Computed values

* BiNaRbTl (space group R3m): r2SCAN+rVV10 average volume per atom 37.8 Å^3/atom
* Ca4ScSe8Y3 (space group R-3m): r2SCAN (remark: metallic, and in good metals electrons carry most of the heat) B/G 1.54, longitudinal speed of sound 5.13 km/s, transverse acoustic velocity 3.02 km/s, average sound velocity 3.35 km/s, TD 344 K, lower limit of lattice thermal conductivity 0.74 W/(m·K)
* NiAs-type PV: r2SCAN bulk modulus 123 GPa
* CaLaIr2Al (space group Imm2): r2SCAN ε2^inter(0.5 eV) 30, ε2^inter(0.75 eV) 37, ε2^inter(1 eV) 28, ε2^inter(1.25 eV) 25, ε2^inter(1.5 eV) 22, ε2^inter(2 eV) 14